DFT results

| crystal | symmetry | functional | remark | hole effective mass (harmonic mean over directions) [m₀] |
|---|---|---|---|---|
| rhombohedral GeSb2STe3 | R3m | r²SCAN+rVV10 | doubtful: the gap is so narrow that the bands may be inverted | 0.113 |
| cubic Be2RuH6 (beryllium ruthenium hydride) | Fm-3m | r²SCAN+D3(BJ) | - | 0.440 |
| triclinic Na2PtI2Br4 | P-1 | r²SCAN+D3(BJ) | doubtful | 2.342 |
| orthorhombic BeCd3Se2Te2 | Fmm2 | HSE | - | 0.302 |